Relaxed structures from a DFT study of interstitial Cu at the P core of the 30° Shockley partial in BP (F-43m)

They can include metastable forms and reference structures, such as a clean host or a free molecule. Learned potentials proposed many of the starting structures, and made any amorphous part.

The defect in the dipole's cell (B288CuP288, net moment 1 μB), relaxed in r2SCAN:
577
Lattice="17.1489 -15.7539 0.7958 16.2748 15.7539 -0.6512 0 0 12.8304" pbc="T T T"
P 10.005 7.538 -0.247
B 11.877 8.188 -0.155
B 22.996 8.189 -0.196
P 13.773 4.908 -0.103
P 19.337 4.91 -0.083
B 15.627 5.561 -0.082
B 21.174 5.572 -0.125
P 15.609 7.525 -0.094
P 21.157 7.525 -0.134
B 17.462 8.176 -0.09
P 17.467 10.139 -0.068
P 11.893 10.164 -0.136
B 13.767 10.806 -0.076
B 19.317 10.79 -0.086
P 17.548 2.289 -0.015
B 13.822 2.944 -0.05
B 19.381 2.95 -0.039
P 13.812 12.773 -0.012
P 19.34 12.753 -0.035
B 15.684 13.43 0.012
P 10.337 -0.369 0.122
B 12.132 0.313 0.069
B 17.627 0.325 0.064
B 10.367 -2.345 0.235
B 21.47 -2.28 0.212
P 23.418 -5.548 0.361
B 8.581 -5.029 0.375
B 25.289 -4.865 0.449
P 8.579 -3.116 0.363
P 25.292 -2.861 0.407
P 6.72 -5.628 0.469
B 4.906 -2.351 0.572
B 27.209 -2.254 0.729
P 4.952 -0.358 0.698
B 3.168 0.331 0.785
P 32.954 -0.337 0.927
B 31.142 0.335 0.97
P 3.35 2.309 0.953
B 5.244 2.96 1.007
P 27.364 -0.284 1.09
P 5.299 4.928 1.097
B 27.599 3.023 1.229
P 27.62 4.964 1.258
B 7.185 5.551 1.253
B 9.069 8.211 1.323
P 9.152 2.246 1.41
P 25.768 2.395 1.412
P 10.965 4.903 1.422
B 23.936 5.608 1.374
P 23.925 7.548 1.38
B 11.011 2.932 1.486
B 22.143 2.967 1.505
P 16.563 4.907 1.531
P 22.107 4.926 1.466
B 12.828 5.562 1.482
B 18.408 5.561 1.521
P 12.815 7.533 1.465
P 18.388 7.521 1.51
B 14.678 8.182 1.505
B 20.233 8.174 1.482
P 14.688 10.149 1.529
P 20.231 10.128 1.499
B 16.55 10.8 1.546
P 7.67 -0.566 1.587
B 20.408 0.333 1.642
P 14.77 2.287 1.578
P 20.319 2.297 1.565
B 16.611 2.944 1.577
P 16.587 12.766 1.604
B 18.444 13.424 1.596
B 16.818 -12.77 1.746
P 13.044 -0.343 1.701
P 18.578 -0.329 1.672
P 24.076 -0.275 1.668
B 9.392 0.289 1.695
B 14.868 0.323 1.675
P 14.963 -13.434 1.754
P 16.864 -10.806 1.805
B 18.725 -10.153 1.823
P 18.743 -8.186 1.847
B 15.035 -7.53 1.843
P 15.022 -5.571 1.831
B 16.866 -4.914 1.821
P 11.293 -2.98 1.841
P 16.825 -2.951 1.775
B 13.117 -2.307 1.784
B 18.668 -2.293 1.772
B 13.186 -10.14 1.853
P 13.191 -8.186 1.871
B 20.606 -7.533 1.888
P 20.601 -5.563 1.871
B 11.322 -4.94 1.883
B 22.462 -4.901 1.93
P 22.431 -2.928 1.864
B 24.283 -2.233 1.922
P 24.352 -8.209 2.029
B 9.5 -7.566 1.967
P 9.493 -5.625 1.971
B 7.649 -2.45 1.962
B 25.762 0.536 1.987
P 26.232 -5.55 2.097
B 5.798 -4.982 2.097
P 5.808 -3.037 2.13
B 28.115 -4.922 2.253
P 28.152 -2.949 2.321
B 5.978 0.293 2.296
B 30.053 -2.314 2.395
P 2.252 -0.342 2.373
B 0.438 0.331 2.417
P 30.239 -0.334 2.56
B 28.462 0.337 2.636
P 6.167 2.289 2.621
P 28.511 2.331 2.777
B 8.133 2.881 2.923
P 8.13 4.879 2.905
B 26.7 5.616 2.882
B 24.84 3.115 2.978
P 24.841 5.015 2.973
B 10.008 5.549 2.992
P 10.005 7.54 2.961
B 23.003 8.182 3.012
P 11.977 2.277 3.135
P 23.057 2.334 3.114
P 13.773 4.909 3.105
P 19.342 4.909 3.124
B 15.627 5.562 3.126
B 21.18 5.57 3.082
P 15.609 7.526 3.113
P 21.16 7.525 3.073
B 11.878 8.19 3.054
B 17.463 8.178 3.118
P 17.469 10.141 3.139
P 11.891 10.168 3.075
B 13.765 10.808 3.135
B 19.321 10.793 3.121
B 23.091 0.355 3.219
P 17.553 2.289 3.192
B 13.823 2.944 3.159
B 19.387 2.948 3.167
P 13.807 12.775 3.201
P 19.352 12.756 3.172
B 15.679 13.43 3.226
P 17.719 -13.438 3.338
P 15.813 -0.332 3.288
P 21.305 -0.316 3.281
B 12.107 0.315 3.293
B 17.644 0.326 3.269
B 14.071 -12.761 3.385
B 19.592 -12.775 3.363
P 14.1 -10.801 3.437
P 19.646 -10.809 3.428
B 15.949 -10.147 3.42
P 15.961 -8.185 3.442
B 17.813 -7.531 3.447
P 17.802 -5.567 3.435
B 14.092 -4.919 3.435
P 14.053 -2.959 3.391
P 19.614 -2.948 3.402
B 15.887 -2.296 3.367
B 21.459 -2.279 3.423
P 10.292 -0.375 3.358
B 21.52 -10.164 3.488
P 10.428 -8.201 3.547
P 21.543 -8.188 3.508
B 12.267 -7.536 3.486
P 12.255 -5.583 3.477
B 19.654 -4.913 3.455
B 10.36 -2.333 3.45
B 23.415 -7.538 3.599
P 23.42 -5.549 3.568
B 8.561 -4.966 3.589
P 8.546 -3.009 3.585
P 25.304 -2.873 3.609
Cu 7.721 0.61 3.584
P 6.721 -5.622 3.678
B 25.294 -4.87 3.654
B 4.929 -2.351 3.781
B 27.233 -2.266 3.919
P 5.014 -0.372 3.909
B 25.798 0.531 3.874
B 3.204 0.325 3.977
P 27.475 -0.298 4.189
P 32.936 -0.337 4.157
B 31.118 0.334 4.204
P 3.359 2.305 4.162
B 5.253 2.954 4.238
P 5.301 4.926 4.307
B 27.614 3.029 4.407
P 25.792 2.389 4.477
P 27.624 4.967 4.456
B 7.186 5.551 4.464
B 9.069 8.212 4.532
P 10.966 4.904 4.633
B 23.934 5.61 4.608
P 23.925 7.55 4.605
P 9.163 2.261 4.679
B 11.027 2.933 4.7
B 22.139 2.969 4.723
P 16.564 4.907 4.738
P 22.105 4.928 4.682
B 12.829 5.562 4.69
B 18.408 5.561 4.727
P 12.816 7.532 4.672
P 18.387 7.52 4.717
B 14.679 8.181 4.713
B 20.232 8.173 4.689
P 14.691 10.148 4.736
P 20.229 10.127 4.708
P 24.181 -0.269 4.764
P 14.772 2.287 4.786
P 20.316 2.297 4.781
B 16.612 2.945 4.784
B 16.552 10.799 4.753
P 16.592 12.765 4.809
B 18.449 13.424 4.801
P 13.054 -0.343 4.903
P 18.569 -0.329 4.897
B 14.875 0.323 4.877
B 20.391 0.332 4.873
P 14.958 -13.434 4.969
B 16.816 -12.771 4.96
P 16.863 -10.806 5.015
B 18.724 -10.152 5.033
P 15.022 -5.57 5.04
B 16.866 -4.914 5.03
P 11.296 -2.982 5.047
P 16.824 -2.951 4.984
B 13.12 -2.307 4.989
B 18.665 -2.294 4.983
B 9.331 0.284 4.986
B 13.188 -10.138 5.058
P 13.192 -8.185 5.078
P 18.744 -8.184 5.056
B 15.036 -7.529 5.05
B 20.607 -7.532 5.097
P 20.604 -5.56 5.079
B 11.324 -4.94 5.087
B 22.467 -4.896 5.136
P 22.442 -2.92 5.067
B 24.306 -2.226 5.113
P 24.352 -8.21 5.237
B 9.5 -7.565 5.165
P 9.494 -5.625 5.164
P 26.229 -5.548 5.307
B 5.795 -4.984 5.308
B 7.628 -2.435 5.251
P 5.798 -3.041 5.354
B 28.11 -4.917 5.465
P 28.143 -2.939 5.537
B 30.038 -2.308 5.61
P 7.614 -0.545 5.623
P 2.275 -0.343 5.571
B 0.462 0.331 5.616
B 5.901 0.312 5.563
P 30.154 -0.324 5.795
B 28.311 0.36 5.874
P 6.184 2.274 5.852
P 28.466 2.337 5.989
P 8.128 4.878 6.117
B 26.705 5.605 6.088
B 8.122 2.881 6.165
B 24.902 2.962 6.177
P 24.873 4.934 6.175
B 10.006 5.549 6.201
P 10.006 7.539 6.169
B 22.996 8.191 6.219
P 23.083 2.314 6.315
P 13.774 4.909 6.314
P 19.337 4.91 6.333
B 15.628 5.562 6.334
B 21.174 5.572 6.29
P 15.609 7.526 6.322
P 21.157 7.526 6.281
B 11.878 8.189 6.26
B 17.463 8.177 6.326
P 17.467 10.14 6.348
P 11.893 10.165 6.28
B 13.768 10.806 6.339
B 19.318 10.791 6.33
B 23.226 0.359 6.4
P 11.982 2.276 6.35
P 17.548 2.289 6.401
B 13.826 2.944 6.369
B 19.381 2.95 6.376
P 13.812 12.773 6.403
P 19.342 12.755 6.383
B 15.685 13.43 6.428
P 17.728 -13.438 6.545
P 15.8 -0.333 6.5
P 21.378 -0.318 6.469
B 12.132 0.311 6.493
B 17.627 0.325 6.481
B 14.049 -12.768 6.596
B 19.598 -12.776 6.571
P 14.093 -10.804 6.646
P 19.648 -10.81 6.635
B 15.945 -10.15 6.628
P 15.959 -8.186 6.65
P 17.803 -5.566 6.642
B 14.089 -4.92 6.643
P 14.049 -2.959 6.601
P 19.619 -2.945 6.607
B 15.883 -2.297 6.576
B 21.47 -2.28 6.627
P 10.338 -0.375 6.575
B 21.522 -10.165 6.698
P 21.544 -8.189 6.716
B 12.265 -7.539 6.694
B 17.813 -7.531 6.655
P 12.251 -5.584 6.685
B 19.657 -4.911 6.662
B 10.367 -2.348 6.657
P 10.424 -8.202 6.754
B 23.415 -7.538 6.808
P 23.418 -5.548 6.776
B 8.579 -5.023 6.795
P 8.575 -3.109 6.792
P 25.292 -2.861 6.823
P 6.72 -5.627 6.885
B 25.289 -4.865 6.865
B 4.908 -2.346 6.993
B 27.209 -2.254 7.145
P 4.957 -0.353 7.142
B 3.17 0.331 7.206
P 32.954 -0.337 7.345
B 31.142 0.336 7.387
P 3.359 2.309 7.374
P 27.364 -0.284 7.505
B 5.261 2.953 7.452
P 5.303 4.924 7.518
B 27.599 3.023 7.644
P 27.619 4.964 7.672
B 7.186 5.554 7.673
B 9.069 8.212 7.739
P 25.768 2.395 7.827
P 10.964 4.9 7.84
B 23.935 5.608 7.789
P 23.925 7.547 7.795
P 9.143 2.237 7.85
B 11.003 2.928 7.905
B 22.143 2.967 7.92
P 16.563 4.906 7.947
P 22.107 4.926 7.881
B 12.826 5.561 7.898
B 18.407 5.561 7.937
P 12.814 7.532 7.88
P 18.387 7.52 7.925
B 14.678 8.181 7.921
B 20.232 8.173 7.897
P 14.688 10.149 7.944
P 20.231 10.127 7.915
P 14.77 2.286 7.997
P 20.319 2.297 7.98
B 16.611 2.944 7.994
B 16.55 10.8 7.961
P 16.588 12.766 8.019
B 18.444 13.425 8.012
P 7.655 -0.551 8.125
P 13.038 -0.344 8.125
P 18.579 -0.329 8.087
P 24.075 -0.275 8.083
B 9.37 0.288 8.135
B 14.866 0.322 8.094
B 20.408 0.333 8.057
P 14.963 -13.434 8.17
B 16.818 -12.77 8.163
P 16.864 -10.806 8.221
B 18.725 -10.152 8.24
P 15.022 -5.571 8.246
B 16.866 -4.914 8.236
P 16.826 -2.951 8.19
B 13.116 -2.308 8.201
B 18.668 -2.293 8.188
B 13.185 -10.14 8.268
P 13.191 -8.186 8.286
P 18.744 -8.186 8.263
B 15.035 -7.53 8.258
B 20.606 -7.533 8.304
P 20.601 -5.563 8.287
B 11.322 -4.942 8.299
B 22.462 -4.901 8.345
P 11.292 -2.983 8.262
P 22.431 -2.928 8.279
B 24.283 -2.233 8.338
P 24.352 -8.209 8.445
B 9.501 -7.568 8.381
P 9.494 -5.628 8.387
B 7.646 -2.446 8.397
B 25.762 0.536 8.402
P 26.232 -5.55 8.512
B 5.798 -4.983 8.514
P 5.808 -3.039 8.549
B 28.115 -4.922 8.668
P 28.152 -2.949 8.736
B 6.011 0.296 8.73
B 30.053 -2.314 8.811
P 2.256 -0.341 8.791
B 0.44 0.332 8.835
P 30.238 -0.334 8.976
P 6.209 2.26 9.049
B 28.461 0.337 9.052
P 28.511 2.332 9.192
P 8.132 4.872 9.319
B 26.7 5.615 9.297
B 8.128 2.87 9.356
B 24.84 3.115 9.393
P 24.841 5.015 9.388
B 10.005 5.549 9.408
P 10.005 7.539 9.377
B 23.002 8.179 9.427
P 23.057 2.334 9.529
P 13.77 4.906 9.521
P 19.342 4.908 9.539
B 15.625 5.56 9.541
B 21.18 5.569 9.497
P 15.608 7.525 9.529
P 21.159 7.524 9.488
B 11.877 8.19 9.469
B 17.462 8.177 9.533
P 11.891 10.167 9.49
B 19.321 10.793 9.536
B 23.092 0.355 9.634
P 11.966 2.273 9.555
P 17.554 2.289 9.608
B 13.817 2.941 9.575
B 19.387 2.947 9.583
P 17.469 10.141 9.554
B 13.765 10.807 9.55
P 13.807 12.775 9.616
P 19.353 12.758 9.587
B 15.678 13.43 9.64
P 15.814 -0.333 9.704
P 21.306 -0.316 9.696
B 12.082 0.31 9.713
B 17.644 0.325 9.684
P 17.721 -13.438 9.755
B 14.07 -12.761 9.8
B 19.595 -12.775 9.78
P 19.647 -10.81 9.844
B 15.948 -10.147 9.835
P 17.802 -5.567 9.85
P 14.054 -2.96 9.807
P 19.614 -2.948 9.817
B 15.887 -2.297 9.782
B 21.459 -2.28 9.838
P 10.252 -0.372 9.777
P 14.1 -10.801 9.852
B 21.522 -10.164 9.905
P 15.96 -8.185 9.857
P 21.544 -8.189 9.924
B 12.267 -7.538 9.901
B 17.813 -7.531 9.862
P 12.255 -5.585 9.892
B 14.092 -4.92 9.85
B 19.654 -4.912 9.87
B 10.353 -2.334 9.865
P 10.429 -8.203 9.962
B 23.415 -7.537 10.015
P 23.42 -5.549 9.983
B 8.563 -4.979 10.006
P 8.547 -3.029 10.002
P 25.304 -2.873 10.024
P 6.721 -5.628 10.093
B 25.294 -4.87 10.069
B 4.93 -2.348 10.196
B 27.233 -2.266 10.334
P 5.045 -0.366 10.316
B 25.797 0.531 10.29
B 3.224 0.323 10.389
P 27.474 -0.297 10.604
P 32.935 -0.336 10.572
B 31.117 0.334 10.62
P 3.368 2.304 10.574
B 5.266 2.945 10.644
P 5.306 4.92 10.72
B 27.613 3.029 10.822
P 25.792 2.389 10.892
P 27.624 4.967 10.872
B 7.188 5.552 10.875
B 9.068 8.213 10.947
P 10.959 4.896 11.047
B 23.934 5.609 11.023
P 23.925 7.548 11.02
P 9.122 2.231 11.052
B 10.992 2.921 11.111
B 22.139 2.969 11.138
P 22.105 4.927 11.098
B 12.824 5.558 11.105
B 18.407 5.56 11.143
P 12.813 7.529 11.087
P 18.387 7.52 11.132
B 14.678 8.179 11.128
B 20.231 8.171 11.104
P 20.228 10.125 11.123
P 24.181 -0.269 11.179
P 14.77 2.287 11.199
P 20.316 2.297 11.196
B 16.611 2.944 11.198
P 16.563 4.906 11.153
P 14.69 10.147 11.151
B 16.552 10.799 11.168
P 16.591 12.764 11.224
B 18.448 13.424 11.214
P 13.051 -0.343 11.312
P 18.57 -0.33 11.311
B 14.873 0.323 11.289
B 20.392 0.332 11.288
P 14.957 -13.434 11.383
B 16.815 -12.77 11.374
P 16.863 -10.806 11.43
B 18.724 -10.151 11.447
B 16.866 -4.914 11.445
P 16.824 -2.952 11.399
B 13.119 -2.307 11.403
B 18.665 -2.294 11.398
B 9.285 0.28 11.369
B 13.188 -10.138 11.473
P 13.192 -8.185 11.493
P 18.744 -8.184 11.47
B 15.036 -7.529 11.466
B 20.607 -7.531 11.511
P 15.022 -5.57 11.455
P 20.604 -5.559 11.494
B 11.324 -4.942 11.501
P 11.296 -2.983 11.458
P 22.442 -2.919 11.483
B 24.306 -2.225 11.528
B 9.502 -7.57 11.581
P 9.497 -5.633 11.579
B 22.467 -4.896 11.551
P 24.352 -8.21 11.651
P 26.229 -5.548 11.722
B 5.794 -4.988 11.722
B 7.626 -2.443 11.654
P 5.798 -3.046 11.764
B 28.11 -4.917 11.88
P 28.143 -2.939 11.953
B 30.038 -2.308 12.025
P 7.624 -0.547 11.975
P 2.279 -0.343 11.978
B 0.465 0.332 12.027
B 5.917 0.309 11.963
P 30.153 -0.324 12.21
B 28.31 0.36 12.289
P 6.189 2.268 12.258
P 28.466 2.337 12.404
P 8.128 4.874 12.526
B 26.706 5.604 12.504
B 8.12 2.877 12.557
B 24.902 2.962 12.593
P 24.873 4.934 12.591
B 10.005 5.549 12.614
P 23.083 2.314 12.73
B 23.226 0.359 12.815
P 11.975 2.276 12.755
P 15.801 -0.333 12.912
P 21.378 -0.318 12.884
P 17.727 -13.438 12.957
B 14.049 -12.768 13.011
B 19.597 -12.776 12.979
P 19.648 -10.81 13.048
B 15.945 -10.15 13.043
P 14.049 -2.959 13.014
P 19.619 -2.945 13.022
B 15.883 -2.297 12.99
P 14.092 -10.804 13.061
B 21.522 -10.164 13.106
P 15.959 -8.186 13.065
P 21.543 -8.188 13.129
B 12.265 -7.539 13.109
B 17.813 -7.531 13.07
P 12.251 -5.584 13.1
P 17.803 -5.566 13.057
B 14.089 -4.92 13.058
B 19.657 -4.911 13.078
P 10.424 -8.203 13.17
B 23.415 -7.537 13.221
